First-principles data

Calculations on CsCdAsCl$_{6}$ in P312, trigonal with r²SCAN+rVV10 yield a basal-plane hole effective mass of 30 m_e and a m$_{h}$* along c of 10 m_e.